Computed values

formula, symmetry, functional, remark, computed bandgap [eV], measured
Ca₂SnS₃, #71, DFT-HSE06, -, 1.9, -
Rb₂CeCu₃F₁₂, #166, r²SCAN+U, -, 1.7, -
KSb(PO₄)₂, #148, DFT-HSE06, -, 5.2, -
K₂TlAlF₆, #148, DFT-r2SCAN, -, 5.5, -
hydrogen (H), #194, DFT-HSE06, -, 10.2, "H2 (solid, P63/mmc): band gap 15.0 eV (solid molecular hydrogen)"
Ca₃AlP₃, #64, DFT-HSE06, -, 1.9, -
Ca₃Si₂As₄, #14, DFT-HSE06, -, 1.4, -
Ca₃HoSb₃, #9, DFT-HSE06, 4f levels left out, 1.0, -